zinc-blende gallium arsenide, vanadium substituting for gallium, charge -1, spin 3/2, about C3v symmetry, nucleus: As with 4 Ga at 2.44 to 2.45 Å, 6.31 Å from the atom with the most spin, mean of 3 alike by r2SCAN on HSE06 geometries (remark: rough, as it's sensitive to the k-mesh) -> quadrupole coupling eQVzz/h of ⁷⁵As -12.6 MHz